- TiMoNiAl (F-43m): PBEsol volume 13.7 Å³ per atom
- Hf5In (P4/mmm): PBEsol (remark: doubtful: the cell is unstable against strain in DFT) c11 107.1 GPa, c12 133.5 GPa, c13 86.16 GPa, c33 141.0 GPa, c44 66.86 GPa
- RhCuAl2 (Fm-3m): HSE06 wavenumber of the lowest-lying optical phonon at the Brillouin zone centre (negative if imaginary) 132.3 cm⁻¹
- NbCu2Pt (P4/mmm), keeping the NbRu2Pt lattice: LAK theoretical Eg 0.00 eV
- ZrNiCuSi2 (I-4m2), uniaxial strain ε = -2.4% along [100]: HISS electronic density of states near the Fermi level (within about 0.2 eV) 0.180 states/eV per atom, E_strained − E_unstrained 5.419 meV atom⁻¹, applied uniaxial stress (σ > 0 for tension) -5.176 GPa
- La3SbBiAs (C2/c): r²SCAN+SOC electronic density of states near the Fermi level (within about 0.4 eV) 0.163 states/eV per atom
- GaSBr (C2/m): rVV10 ΔEf -0.90 eV per atom
- NaC2S2 (C2/m): LDA ΔEf -0.09 eV per atom
- LaGaSi2 (P-3m1): PBEsol volume 21.0 Å³ per atom
- In2CuO4 (P4/ncc), keeping the Bi2CuO4 lattice: HSE06 theoretical Eg 1.90 eV
- Hf2SnS3Se3 (P3m1), +1.5% biaxial strain in the (0001) plane: rVV10 volume 25.0 Å³ per atom
- ZrMgSi (P-6m2), keeping the ZrZnSi lattice: r2SCAN electronic density of states near the Fermi level (within about 0.2 eV) 0.155 states/eV per atom, average Fermi velocity 4.241 10⁵ m/s, ħω_p (directional average) 2.131 eV, Drude plasma frequency for light polarized in the basal plane 2.119 eV, c-axis Drude plasma frequency 2.154 eV, ρ0λ averaged over transport directions 49.98 10⁻¹⁶ Ω m²